DFT results

crystal  system  theory  remark  result
In-Ga-Zn oxide (amorphous, 3:2:1 metal atomic ratio)  O atom (of a hydroxyl; neighbours Ga at 1.90 Å (which has 4 O), Zn at 2.00 Å (5 O); H at 1.000 Å; 1.0 Å from the defect) at interstitial H (charge +1; as a hydroxyl; nearest metals Ga at 2.2 Å, Ga at 2.4 Å, Zn at 2.5 Å, In at 3.0 Å and In at 3.0 Å), 1 eV broadening, energies calibrated against the measured ZnO peak  LAK with a full core hole on r2SCAN geometries  not checked against measurements; a learned potential made the glass  O K-edge XANES peak cross-section (only peak) 1.78 Mb
low-density amorphous InGaZnO₄ (4.75 g/cm³)  O atom (neighbours Ga at 1.86 Å (which has 4 O), Zn at 1.92 Å (3 O), In at 2.21 Å (5 O)), undefected host, quenched structure no. 8, broadening width 1 eV, energies corrected to reproduce the experimental peak in ZnO  LAK with a full core hole on r2SCAN geometries  not checked against measurements; a learned potential made the glass  O K-edge absorption cross section at the 1st of 4 peaks 1.26 Mb; σ_abs at O K-edge peak 2 of 4 0.64 Mb; σ_peak (O K-edge XAS, peak 3 of 4) 0.45 Mb; photoabsorption cross-section σ at O K-edge peak 4 of 4 0.43 Mb